DFT results

According to LAK, Hf2 Se8 Sn1 Zr1 (P1) (remark: doubtful: it includes the strain energy of another functional's geometry) has a mixing energy relative to HfZrSe4 and HfSnSe4 in the Pc structure of 2.840 meV per atom.